First-principles data

* clean Ag(111) slab, etch step CH3F(g) → CH3 (on 2 Ag) + F (on 3 Ag) (CH3F breaking its C-F bond), 1.15 nm² surface cell: r²SCAN+rVV10 interatomic F-C distance in the activated complex (bond cleaved by the reaction) 2.06 Å, lower bound on the imaginary frequency of the transition state 426 cm-1
* unpassivated hexagonal La<sub>2</sub>O<sub>3</sub>(0001), etch step CH3F(g) → CH3 (on 1 O) + F (on 3 La), with the surface's La-O formed (CH3F breaking its C-F bond), 1.20 nm² surface cell: r²SCAN+rVV10 fluorine–carbon separation in the transition state for the bond that breaks 1.95 Å, lower bound on the imaginary frequency of the transition state 544 cm-1
* bare (110) facet of RuO<sub>2</sub>, etch step CH3F(g) → CH3 (on 1 Ru) + F (on 1 Ru) (CH3F breaking its C-F bond), 1.18 nm² surface cell: r²SCAN+rVV10 (remark: r2SCAN+rVV10's magnetism here may be an artefact) interatomic F-C distance in the activated complex (bond cleaved by the reaction) 2.20 Å, lower bound on the imaginary frequency of the transition state 262 cm-1